According to r2SCAN, PdPt₅Ag₂ (space group Immm) (-0.8% [001] uniaxial strain) has a D(E) averaged from about 0.2 eV below to about 0.2 eV above EF of 0.866 states/eV per atom, a strain energy per atom of 0.402 meV per atom and a stress along the uniaxial loading direction (positive for tension) of -1.112 GPa.

According to r2SCAN+D3(BJ)+SOC, LaAu2AgGa2 (space group P-3m1) has a V/N of 20.1 Å³ per atom.

At the HSE06 level, Ta₄CuPtAl₄ (space group Amm2) shows a D(E) averaged from about 0.2 eV below to about 0.2 eV above EF of 0.438 states/eV per atom, a G_Hill of 74.19 GPa, a Hill-averaged Young's modulus of 194.9 GPa, a Poisson's ratio (Voigt–Reuss–Hill average) of 0.314, a polycrystalline longitudinal sound velocity of 4.883 km s⁻¹ and a transverse acoustic velocity vT in polycrystalline form of 2.543 km s⁻¹.

At the PBEsol+SOC level, Y₂Co₂Cu (space group Immm) shows a D(E) averaged from about 0.2 eV below to about 0.2 eV above EF of 0.894 states/eV per atom, a highest spin magnetic moment among all atomic sites of 0.221 μ_B and a largest absolute orbital contribution to an atom's magnetic moment of 0.020 μ_B.

According to GAM, SiAs (silicon arsenide) (space group I4mm) has a V/N of 18.5 Å³ per atom.

At the SCAN level, Ti₄TaAg₃Al₂ (space group P4mm) (remark: doubtful: it includes the strain energy of another functional's geometry) shows an E_form of -0.12 eV atom⁻¹.

At the r2SCAN level, ordered In₀.₄Ga₀.₆As₀.₂Sb₀.₈ (space group Imm2) shows a V/N of 30.0 Å³ per atom.

At the PBEsol level, ordered In₀.₈Al₀.₂As₀.₈Sb₀.₂ (space group R3m) shows a V/N of 28.3 Å³ per atom.

At the PBEsol level, Tl₃Cd₂Cl₇ (space group I4/mmm) shows a calculated bandgap of 2.35 eV.

According to SCAN+rVV10, LiZrPtGa (space group F4̄3m) (ε_biax = +4.5% in the (001) plane) has a calculated bandgap of 1.45 eV.

At the r2SCAN level, SrCaSb (space group I4/mmm) (at a pressure of 2 GPa) shows a volume change of -5.022 %.

At the HSE06 level, ordered CsK₀.₅Rb₀.₅PtC₂ (space group Cm) (ε_biax = -3% in the (010) plane) shows a calculated minimum vertical band gap of 1.618 eV, a strain energy per atom of 27.33 meV per atom and an average in-plane normal stress (+ tensile, − compressive) of -5.545 GPa.